Ge, C interstitial (C_i), at the measured lattice, charge +1, spin 1/2, about C2v symmetry, nucleus: Ge with 4 Ge at 2.43 to 2.45 Å, 7.04 Å from the atom with the most spin, mean of 4 alike by DD-PBE0 on HSE06 geometries -> net spin on the atom (in its Voronoi cell) 0.004 electrons
α-Al2O3, Ge–Si defect pair (Ge_Al–Si_Al), charge +1, spin 1/2, about C1 symmetry, nucleus: O with 3 Al at 1.85 to 1.97 Å and 1 Ge at 1.94 Å, 1.94 Å from the atom with the most spin by r²SCAN on HSE06 geometries (remark: this charge is never the stable one) -> net spin on the atom (in its Voronoi cell) 0.116 electrons
polar orthorhombic HfO2 (Pca2_1, #29), Y–vacancy defect pair (Y_Hf–Va_O), charge 0, spin 1/2, on the O site with 3 Hf at a mean 2.10 Å, about C1 symmetry, nucleus: Hf with 6 O at 2.03 to 2.20 Å, with the most spin by PBEsol on HSE06 geometries (remark: the electron may be partly the host's own) -> net spin on the atom (in its Voronoi cell) 0.231 electrons
hafnium zirconium oxide HfZrO4 (Pc, #7), Cr substituting for Hf (Cr_Hf), polar orthorhombic phase, Hf and Zr in alternate (001) planes, charge +1, spin 1/2, about C1 symmetry, nucleus: Hf with 7 O at 2.09 to 2.26 Å, 3.55 Å from the atom with the most spin by HSE06 (remark: may be spin-contaminated) -> net spin on the atom (in its Voronoi cell) 0.003 electrons, net d spin on the atom (in its PAW sphere) 0.003 electrons
alpha-quartz SiO2 (P3_221, #154), S–vacancy defect pair (S_O–Va_Si), charge +1, spin 1/2, about C1 symmetry, nucleus: Si with 4 O at 1.58 to 1.82 Å, part of the defect, 5.61 Å from the atom with the most spin by r²SCAN on HSE06 geometries (remark: this charge is never the stable one) -> net spin on the atom (in its Voronoi cell) 0.000 electrons
4H-SiC (P6_3mc, #186), Pt substituting for Si (Pt_Si), 4H polytype, charge 0, spin 1, on the hexagonal site of Si, about Cs symmetry, nucleus: Si with 4 C at 1.85 to 1.89 Å, 3.13 Å from the atom with the most spin, mean of 2 alike by HSE06 (remark: the ground state is unsure) -> net spin on the atom (in its Voronoi cell) 0.026 electrons, net s spin on the atom (in its PAW sphere) 0.002 electrons, net p spin on the atom (in its PAW sphere) 0.002 electrons, net d spin on the atom (in its PAW sphere) 0.007 electrons
hafnon (HfSiO4), La substituting for Hf (La_Hf), charge 0, spin 1/2, about C1 symmetry, nucleus: Si with 4 O at 1.61 to 1.66 Å, 2.85 Å from the atom with the most spin by PBEsol on HSE06 geometries (remark: the defect's images may have set the spin's place) -> net spin on the atom (in its Voronoi cell) -0.002 electrons
zircon-type ZrSiO4, N–P defect pair (N_O–P_Si), charge +1, spin 1/2, about Cs symmetry, nucleus: P with 3 O at 1.54 Å and 1 N at 1.63 Å, part of the defect, 1.63 Å from the atom with the most spin by HSE06 -> net spin on the atom (in its Voronoi cell) 0.014 electrons, net s spin on the atom (in its PAW sphere) -0.004 electrons, net p spin on the atom (in its PAW sphere) -0.009 electrons, net d spin on the atom (in its PAW sphere) 0.015 electrons
beta-Si3N4, Ir interstitial (Ir_i), charge +2, spin 1/2, about Ci symmetry, nucleus: Si with 4 N at 1.71 to 1.78 Å, 2.8 Å from the atom with the most spin, mean of 2 alike by DD-PBE0 on HSE06 geometries -> net spin on the atom (in its Voronoi cell) -0.001 electrons
hexagonal La2O3, Ge–O defect pair (Ge_La–O_i), charge +2, spin 1/2, about C1 symmetry, nucleus: La with 7 O at 2.34 to 2.81 Å, 4.78 Å from the atom with the most spin by HSE06 -> net spin on the atom (in its Voronoi cell) 0.001 electrons
diamond (C), Si-vacancy complex (Si_C–Va_C), charge -1, spin 1/2, about C2h symmetry, nucleus: C with 4 C at 1.52 to 1.56 Å, 1.52 Å from the atom with the most spin, mean of 4 alike by r²SCAN on HSE06 geometries -> net spin on the atom (in its Voronoi cell) 0.008 electrons
aluminum nitride AlN, Zr–H defect pair (Zr_Al–H_i), charge +1, spin 1/2, about Cs symmetry, nucleus: Al with 4 N at 1.88 to 1.90 Å, 3.92 Å from the atom with the most spin, mean of 2 alike by PBEsol on HSE06 geometries (remark: this charge is never the stable one) -> net spin on the atom (in its Voronoi cell) 0.014 electrons
rutile SnO2 (P42/mnm), Pd on Sn's site, charge +1, spin 1/2, about C2v symmetry, nucleus: Sn with 6 O at 2.05 to 2.10 Å, 5.49 Å from the atom with the most spin, mean of 2 alike by DD-PBE0 on HSE06 geometries -> net spin on the atom (in its Voronoi cell) -0.001 electrons
Si, Bi–vacancy pair (E center) (Bi_Si–Va_Si), charge +1, spin 1, about Cs symmetry, nucleus: Si with 3 Si at 2.34 to 2.35 Å, with the most spin, mean of 2 alike by r²SCAN on HSE06 geometries (remark: the ground state is unsure) -> net spin on the atom (in its Voronoi cell) 0.433 electrons
gallium phosphide GaP, S–S defect pair (S_P–S_P), charge +1, spin 1/2, about C2v symmetry, nucleus: Ga with 2 P at 2.39 to 2.40 Å and 2 S at 2.53 Å, with the most spin by PBEsol on HSE06 geometries (remark: this charge is never the stable one) -> net spin on the atom (in its Voronoi cell) 0.246 electrons
zinc-blende SiGe, Mn substituting for Si (Mn_Si), an ordered alloy, charge -1, spin 2, about Cs symmetry, nucleus: Si with 4 Ge at 2.37 to 2.41 Å, 3.95 Å from the atom with the most spin, mean of 2 alike by r²SCAN on HSE06 geometries (remark: may be spin-contaminated) -> net spin on the atom (in its Voronoi cell) 0.014 electrons
gallium arsenide GaAs, Be–vacancy defect pair (Be_Ga–Va_As), charge +1, spin 1/2, about Cs symmetry, nucleus: Ga with 3 As at 2.40 to 2.41 Å, 4.22 Å from the atom with the most spin, mean of 2 alike by HSE06 (remark: this charge is never the stable one) -> net spin on the atom (in its Voronoi cell) 0.095 electrons, net s spin on the atom (in its PAW sphere) 0.003 electrons, net p spin on the atom (in its PAW sphere) 0.035 electrons, net d spin on the atom (in its PAW sphere) 0.001 electrons
sinoite (Si2N2O), B–P defect pair (B_Si–P_Si), charge +1, spin 1/2, about C1 symmetry, nucleus: P with 1 O at 1.56 Å and 3 N at 1.63 to 1.66 Å, part of the defect, 4.17 Å from the atom with the most spin by PBEsol on HSE06 geometries (remark: not fully relaxed) -> net spin on the atom (in its Voronoi cell) 0.001 electrons
gallium nitride GaN, Cd–S defect pair (Cd_Ga–S_N), charge +1, spin 1/2, about C1 symmetry, nucleus: Cd with 3 N at 2.10 to 2.21 Å and 1 S at 2.40 Å, part of the defect, 2.21 Å from the atom with the most spin by DD-PBE0 on HSE06 geometries -> net spin on the atom (in its Voronoi cell) 0.035 electrons
zinc oxide ZnO, Ag–Mg defect pair (Ag_Zn–Mg_Zn), charge +1, spin 1, about C1 symmetry, nucleus: O with 1 Mg at 1.93 Å, 2 Zn at 1.98 to 2.00 Å and 1 Ag at 2.09 Å, 2.09 Å from the atom with the most spin by r²SCAN on HSE06 geometries -> net spin on the atom (in its Voronoi cell) 0.163 electrons
rutile TiO2, Rh substituting for Ti (Rh_Ti), charge +2, spin 3/2, about C2 symmetry, nucleus: Rh with 6 O at 1.82 to 1.97 Å, part of the defect and with the most spin by HSE06 (remark: the ground state is unsure) -> net spin on the atom (in its Voronoi cell) 1.306 electrons, net s spin on the atom (in its PAW sphere) 0.003 electrons, net p spin on the atom (in its PAW sphere) -0.003 electrons, net d spin on the atom (in its PAW sphere) 1.301 electrons
monoclinic ZrO2, F–Y defect pair (F_O–Y_Zr), charge -1, spin 1/2, on the O site with 3 Zr at a mean 2.09 Å, about C1 symmetry, nucleus: Zr with 7 O at 2.05 to 2.30 Å, 3.31 Å from the atom with the most spin by HSE06 -> net spin on the atom (in its Voronoi cell) 0.061 electrons, net s spin on the atom (in its PAW sphere) 0.003 electrons, net d spin on the atom (in its PAW sphere) 0.042 electrons